## Cu3Ni2Ba (space group Cmcm)
r2SCAN meta-GGA results
lowest plasma frequency of any direction: 1.89 eV
highest plasma frequency of any direction: 3.31 eV
plasma frequency along a: 1.89 eV
plasma frequency along b: 2.89 eV
plasma frequency along c: 3.31 eV
root-mean-square Fermi velocity: 2.60 10⁵ m/s

## In6Cu6Y (space group Immm)
r2SCAN meta-GGA results
lowest plasma frequency of any direction: 4.80 eV
highest plasma frequency of any direction: 5.82 eV
plasma frequency along a: 5.82 eV
plasma frequency along b: 4.80 eV
plasma frequency along c: 4.89 eV
root-mean-square Fermi velocity: 9.03 10⁵ m/s

## AlTi4N3 (space group P63/mmc)
r2SCAN meta-GGA results
lowest plasma frequency of any direction: 1.66 eV
highest plasma frequency of any direction: 1.79 eV
plasma frequency along a: 1.66 eV
plasma frequency along b: 1.66 eV
plasma frequency along c: 1.79 eV
root-mean-square Fermi velocity: 2.99 10⁵ m/s

## 6H-perovskite Os2Ba3LiO9
r2SCAN meta-GGA results
lowest plasma frequency of any direction: 0.47 eV
highest plasma frequency of any direction: 0.77 eV
plasma frequency along a: 0.47 eV
plasma frequency along b: 0.47 eV
plasma frequency along c: 0.77 eV
root-mean-square Fermi velocity: 0.84 10⁵ m/s

## SnCu2Te2S (space group Imm2)
r2SCAN meta-GGA results
lowest plasma frequency of any direction: 1.29 eV
highest plasma frequency of any direction: 1.86 eV
root-mean-square Fermi velocity: 3.70 10⁵ m/s
resistivity times mean free path: 84.3 10⁻¹⁶ Ω m²
resistivity times mean free path, along the best axis: 59.4 10⁻¹⁶ Ω m²
resistivity times mean free path, along the worst axis: 108.7 10⁻¹⁶ Ω m²

## 1T-ZrTe2
r2SCAN meta-GGA results
lowest plasma frequency of any direction: 1.42 eV
highest plasma frequency of any direction: 2.54 eV
plasma frequency along a: 2.54 eV
plasma frequency along b: 2.54 eV
plasma frequency along c: 1.42 eV
root-mean-square Fermi velocity: 4.83 10⁵ m/s

## Al3AgSr2 (space group Cm)
r2SCAN meta-GGA results
lowest plasma frequency of any direction: 2.52 eV
highest plasma frequency of any direction: 4.24 eV
plasma frequency along a: 3.39 eV
plasma frequency along b: 4.24 eV
plasma frequency along c: 2.71 eV
root-mean-square Fermi velocity: 4.26 10⁵ m/s

## Ni2ErGe2 (space group I4/mmm)
r2SCAN meta-GGA results
lowest plasma frequency of any direction: 4.47 eV
highest plasma frequency of any direction: 5.88 eV
plasma frequency along a: 4.47 eV
plasma frequency along b: 4.47 eV
plasma frequency along c: 5.88 eV
root-mean-square Fermi velocity: 4.97 10⁵ m/s

## Sr2N (space group R-3m)
r2SCAN meta-GGA results
lowest plasma frequency of any direction: 0.95 eV
highest plasma frequency of any direction: 3.13 eV
plasma frequency along a: 3.13 eV
plasma frequency along b: 3.13 eV
plasma frequency along c: 0.95 eV
root-mean-square Fermi velocity: 5.19 10⁵ m/s

## TaPbSe2 (space group P-6m2)
r2SCAN meta-GGA results
lowest plasma frequency of any direction: 2.33 eV
highest plasma frequency of any direction: 4.67 eV
plasma frequency along a: 4.67 eV
plasma frequency along b: 4.67 eV
plasma frequency along c: 2.33 eV
root-mean-square Fermi velocity: 6.31 10⁵ m/s

## PbTlCs (space group Cm)
r2SCAN meta-GGA results
lowest plasma frequency of any direction: 0.50 eV
highest plasma frequency of any direction: 4.92 eV
plasma frequency along a: 0.68 eV
plasma frequency along b: 4.92 eV
plasma frequency along c: 0.90 eV
root-mean-square Fermi velocity: 6.16 10⁵ m/s

## GaLa2As (space group Cmcm)
r2SCAN meta-GGA results
lowest plasma frequency of any direction: 0.59 eV
highest plasma frequency of any direction: 2.75 eV
plasma frequency along a: 2.45 eV
plasma frequency along b: 0.59 eV
plasma frequency along c: 2.75 eV
root-mean-square Fermi velocity: 3.34 10⁵ m/s

## Fe13Ge2 (space group P-1)
r2SCAN meta-GGA results
lowest plasma frequency of any direction: 3.87 eV
highest plasma frequency of any direction: 4.19 eV
plasma frequency along a: 4.18 eV
plasma frequency along b: 4.01 eV
plasma frequency along c: 3.90 eV
root-mean-square Fermi velocity: 3.82 10⁵ m/s

## Ti3B4 (space group Immm)
r2SCAN meta-GGA results
lowest plasma frequency of any direction: 3.21 eV
highest plasma frequency of any direction: 5.17 eV
plasma frequency along a: 5.17 eV
plasma frequency along b: 3.44 eV
plasma frequency along c: 3.21 eV
root-mean-square Fermi velocity: 4.50 10⁵ m/s

## Hf2Ge (space group I4/mcm)
r2SCAN meta-GGA results
lowest plasma frequency of any direction: 2.90 eV
highest plasma frequency of any direction: 5.14 eV
plasma frequency along a: 2.90 eV
plasma frequency along b: 2.90 eV
plasma frequency along c: 5.14 eV
root-mean-square Fermi velocity: 5.08 10⁵ m/s

## V3P (space group P4_2/n)
r2SCAN meta-GGA results
lowest plasma frequency of any direction: 1.73 eV
highest plasma frequency of any direction: 1.81 eV
plasma frequency along a: 1.81 eV
plasma frequency along b: 1.81 eV
plasma frequency along c: 1.73 eV
root-mean-square Fermi velocity: 1.58 10⁵ m/s

## Sc5As2Se4 (space group C2/m)
r2SCAN+rVV10 results
lowest plasma frequency of any direction: 2.72 eV
highest plasma frequency of any direction: 3.24 eV
plasma frequency along a: 2.97 eV
plasma frequency along b: 2.80 eV
plasma frequency along c: 2.84 eV
root-mean-square Fermi velocity: 5.46 10⁵ m/s

## NbZrC2 (space group R-3m)
r2SCAN meta-GGA results
lowest plasma frequency of any direction: 5.55 eV
highest plasma frequency of any direction: 5.99 eV
plasma frequency along a: 5.55 eV
plasma frequency along b: 5.55 eV
plasma frequency along c: 5.99 eV
root-mean-square Fermi velocity: 7.03 10⁵ m/s

## AlPt2Pa (space group P6_3/mmc)
r2SCAN meta-GGA results
lowest plasma frequency of any direction: 3.28 eV
highest plasma frequency of any direction: 4.03 eV
plasma frequency along a: 3.28 eV
plasma frequency along b: 3.28 eV
plasma frequency along c: 4.03 eV
root-mean-square Fermi velocity: 3.68 10⁵ m/s

## TaSe5 (space group Cmcm)
r2SCAN+D4 results
lowest plasma frequency of any direction: 0.62 eV
highest plasma frequency of any direction: 4.54 eV
plasma frequency along a: 3.97 eV
plasma frequency along b: 0.62 eV
plasma frequency along c: 4.54 eV
root-mean-square Fermi velocity: 7.28 10⁵ m/s

## Pt2B (space group P6_3/mmc)
r2SCAN meta-GGA results
lowest plasma frequency of any direction: 5.65 eV
highest plasma frequency of any direction: 6.19 eV
root-mean-square Fermi velocity: 5.41 10⁵ m/s
resistivity times mean free path: 8.7 10⁻¹⁶ Ω m²
resistivity times mean free path, along the best axis: 8.1 10⁻¹⁶ Ω m²
resistivity times mean free path, along the worst axis: 10.2 10⁻¹⁶ Ω m²

## TiAl3C3 (space group P63/mmc)
r2SCAN meta-GGA results
lowest plasma frequency of any direction: 0.69 eV
highest plasma frequency of any direction: 4.57 eV
plasma frequency along a: 4.57 eV
plasma frequency along b: 4.57 eV
plasma frequency along c: 0.69 eV
root-mean-square Fermi velocity: 5.40 10⁵ m/s

## BiIn2Te (space group R-3m)
r2SCAN+rVV10 results
lowest plasma frequency of any direction: 5.85 eV
highest plasma frequency of any direction: 5.86 eV
plasma frequency along a: 5.86 eV
plasma frequency along b: 5.86 eV
plasma frequency along c: 5.85 eV
root-mean-square Fermi velocity: 10.45 10⁵ m/s

## W2V2TaSi10 (space group I4/mmm)
r2SCAN meta-GGA results
lowest plasma frequency of any direction: 1.77 eV
highest plasma frequency of any direction: 4.07 eV
plasma frequency along a: 4.07 eV
plasma frequency along b: 4.07 eV
plasma frequency along c: 1.77 eV
root-mean-square Fermi velocity: 4.97 10⁵ m/s